Calculated properties

PtTi3N (space group Pm-3m)
functional: r²SCAN
shear modulus μ: 113 GPa
Young's modulus E: 289 GPa
Poisson's ratio: 0.28
ρ: 8.62 g/cm^3
bulk modulus: 217 GPa
universal elastic anisotropy (AU): 0.24

Ba5SiSb2 (space group Pnma)
functional: r2SCAN+rVV10
shear modulus μ: 16.5 GPa
Young's modulus E: 41.1 GPa
Poisson's ratio: 0.24
ρ: 4.91 g/cm^3
bulk modulus: 25.9 GPa
universal elastic anisotropy (AU): 0.42